compound; system; theory; shortest O-Rh distance (adsorbate O, surface Rh) [Å]; d(O–H) in the adsorbate [Å]
OH* on Cl-precovered Rh(211), 5.6 Cl nm⁻²; surface cell area 1.07 nm²; rev-vdW-DF2; 2.02; 0.98